DFT results

Compound  Functional  Remark  Result
orthorhombic CaNb2O4(010) on a rhombohedral MnTiO3(01-12) substrate  r2SCAN+rVV10  -  separation work 1.13 J m-2; shortest distance across the interface 2.25 Å; interfacial dipole -1.11 eV
RuAl(110) bonded to AlN(11−20)  r2SCAN+rVV10  this method failed its lab check  ideal work of separation (W_sep) 2.45 J m-2; adhesion energy Wad (capped at twice the metal's surface energy) 2.45 J m-2; wetting angle 95 degrees
tetragonal Nb3Si2(111) on a tetragonal NiF2(100) substrate  r2SCAN+rVV10  this method failed a lab check: work of separation  separation work 1.62 J m-2
tetragonal Ti5Si4(100) on a CaFe2O4-type SrY2O4(100) substrate  r2SCAN+rVV10  this method failed a lab check: work of separation  separation work 1.83 J m-2
Pnma K2SO4(001) on F-43m ErNiSb(110)  r2SCAN+rVV10  -  separation work 0.57 J m-2; shortest distance across the interface 2.31 Å; interfacial dipole -2.54 eV
orthorhombic Ag3Sn(001) on an orthorhombic AgCu2PS4(110) substrate  r2SCAN+rVV10  this method failed a lab check: work of separation  separation work 0.62 J m-2
monoclinic CuNbO3(110) on a cubic BaS(100) substrate  r2SCAN+rVV10  -  separation work 1.17 J m-2; shortest distance across the interface 2.61 Å; interfacial dipole 2.18 eV
Zn(0001) bonded to Zr-terminated SrZrO3(101)  r2SCAN+rVV10  this method failed a lab check: a work of adhesion's change between two substrates  ideal work of separation (W_sep) 0.81 J m-2; adhesion energy Wad (capped at twice the metal's surface energy) 0.81 J m-2; wetting angle 66 degrees
P4/nmm AgLaOS(001) on Ia-3 Lu2O3(110)  r2SCAN+rVV10  -  separation work 1.36 J m-2; shortest distance across the interface 2.12 Å; interfacial dipole 0.71 eV
Cu(001) bonded to C-terminated W2C(110)  r2SCAN+rVV10  -  ideal work of separation (W_sep) 2.87 J m-2; adhesion energy Wad (capped at twice the metal's surface energy) 2.87 J m-2; wetting angle 65 degrees; equilibrium interface separation deq 1.83 Å
cubic ZnS(110) on a monoclinic Bi2Se3O10(100) substrate  r2SCAN+rVV10  -  separation work 0.35 J m-2; shortest distance across the interface 2.09 Å; interfacial dipole -0.33 eV
orthorhombic BaTiO3(100) on a tetragonal Cu2ZnGeSe4(001) substrate  r2SCAN+rVV10  -  separation work 0.93 J m-2; shortest distance across the interface 1.91 Å; interfacial dipole 0.30 eV